Calculated properties

Calculations on Al(CH3CH(CH2)CH3)(iPr-amd) adsorbed on Al/Cu-terminated θ-CuAl2(101) (iPr-amd: N,N'-diisopropylacetamidinate) with RPBE//rev-vdW-DF2 (remark: the same calculation in rev-vdW-DF2 missed its lab check) yield a formation energy relative to Al(s), CH₄(g), NH₃(g) and H₂(g) of 11.00 eV.
Calculations on an O vacancy adjacent to the Si(001)/SiO₂ interface in model 3 (4.2 Å into the a-SiO₂ layer from interface 1, bonded to 2 Si, EF at EV(Si), reference: O₂ molecules) with r2SCAN meta-GGA (remark: one site in one model; not checked against measurements) yield a formation energy for a defect charge of +2 of 9.45 eV, a formation energy for a defect charge of +1 of 8.50 eV and a formation energy for a defect charge of 0 of 5.52 eV.